r2SCAN+rVV10 gives a ferroelectric Pca2_1 HfO<sub>2</sub>(111) film sandwiched between Ru(0001) electrodes under short-circuit conditions (6 cation planes thick, hcp Ru strained to fit the film, abrupt single-domain model, polarization counted from cubic fluorite, with 1/2 O removed and 1/2 N added for each outermost cation at its top interface, polarized toward the top interface) (remark: not checked against measurements) a top-contact Schottky barrier for electrons minus that of the stoichiometric contact of -0.41 eV.

PBEsol on r2SCAN+rVV10 geometries gives a shorted capacitor of wurtzite Al0.67Sc0.33N (0001) between W(110) electrodes (8 cation planes thick, ordered alloy with zigzag chains of the rarer cation, bcc W strained to fit the film, abrupt single-domain model, with 1/3 N added for each outermost cation at its top interface, polarized away from the top interface) (remark: not checked against measurements) a top-contact Schottky barrier for electrons minus that of the stoichiometric contact of 0.21 eV.